Calculated properties

With r2SCAN, we obtain for O8 Si1 Zr3 in I-42m, No. 121 an elastic constant (C11) of 367 GPa, an elastic constant (C12) of 233 GPa, an elastic constant (C13) of 131 GPa, an elastic constant (C33) of 353 GPa, an elastic constant (C44) of 6.3 GPa and an elastic constant (C66) of 109 GPa.
Calculations on Cu2 Er2 O5 in Pna21, No. 33 with r2SCAN and HSE06 yield an elastic constant (C11) of 235 GPa, an elastic constant (C12) of 80.8 GPa, an elastic constant (C13) of 116 GPa, an elastic constant (C22) of 211 GPa, an elastic constant (C23) of 90.7 GPa and an elastic constant (C33) of 234 GPa.
With r2SCAN+rVV10 and r2SCAN, we obtain for ZnTe in P6422 an elastic constant (C11) of 94.8 GPa, an elastic constant (C12) of 32.3 GPa, an elastic constant (C13) of 40.6 GPa, an elastic constant (C33) of 101 GPa and an elastic constant (C44) of 33.4 GPa.
With r2SCAN, we obtain for As4 Be1 Ge2 Zn1 in I-4, No. 82 an elastic constant (C16) of -0.3 GPa.
Calculations on La4Cu4O4Se3S in P4mm with r2SCAN yield an elastic constant (C11) of 153 GPa, an elastic constant (C12) of 65.2 GPa, an elastic constant (C13) of 57.9 GPa, an elastic constant (C33) of 103 GPa, an elastic constant (C44) of 34.7 GPa and an elastic constant (C66) of 62.5 GPa.
With r2SCAN, we obtain for F6 O4 S1 Te2 in P212121, No. 19 an elastic constant (C11) of 17.3 GPa, an elastic constant (C12) of 7.1 GPa, an elastic constant (C13) of 8.1 GPa, an elastic constant (C22) of 26.7 GPa, an elastic constant (C23) of 15.4 GPa and an elastic constant (C33) of 24.1 GPa.
With r2SCAN+rVV10 and r2SCAN, we obtain for BaAu2GeSe2S2 in C2 an elastic constant (C44) of 15.0 GPa, an elastic constant (C55) of 8.1 GPa, an elastic constant (C66) of 14.2 GPa, an elastic constant (C15) of 2.0 GPa, an elastic constant (C25) of -6.6 GPa and an elastic constant (C35) of 2.9 GPa.
Calculations on Cr1 F6 In1 V1 in P312, No. 149 with r2SCAN+U and HSE06 yield an elastic constant (C11) of 77.6 GPa, an elastic constant (C12) of 45.7 GPa, an elastic constant (C13) of 26.4 GPa, an elastic constant (C33) of 41.1 GPa, an elastic constant (C44) of 10.2 GPa and an elastic constant (C15) of 3.1 GPa.
With r2SCAN+rVV10 and r2SCAN, we obtain for WTe2 in R3m an elastic constant (C11) of 139 GPa, an elastic constant (C12) of 27.3 GPa, an elastic constant (C13) of 13.2 GPa, an elastic constant (C33) of 38.4 GPa, an elastic constant (C44) of 14.5 GPa and an elastic constant (C14) of 3.3 GPa.
Calculations on As1 Mg1 P1 Sr2 in Cmc21, No. 36 with r2SCAN+rVV10 and r2SCAN yield an elastic constant (C44) of 26.4 GPa, an elastic constant (C55) of 39.4 GPa and an elastic constant (C66) of 36.3 GPa.
Calculations on SrAlSiN3 in P21 with r2SCAN yield an elastic constant (C11) of 310 GPa, an elastic constant (C12) of 70.4 GPa, an elastic constant (C13) of 128 GPa, an elastic constant (C22) of 373 GPa, an elastic constant (C23) of 90.2 GPa and an elastic constant (C33) of 289 GPa.
With r2SCAN and PBEsol+U, we obtain for wurtz-kesterite Li2CoSnS4 an elastic constant (C44) of 20.4 GPa, an elastic constant (C55) of 18.6 GPa, an elastic constant (C66) of 15.2 GPa, an elastic constant (C15) of 0.4 GPa, an elastic constant (C25) of -0.1 GPa and an elastic constant (C35) of -0.6 GPa.